[r²SCAN] Hf2CrN3 (P-3m1, no. 164), Co_Cr defect, 1 in 8: length of lattice vector a = 3.159 Å, cell length c = 14.86 Å, average nearest-neighbor distance at the 6-coordinate dopant site = 2.230 Å, volumetric strain based on volume per atom = 0.340 %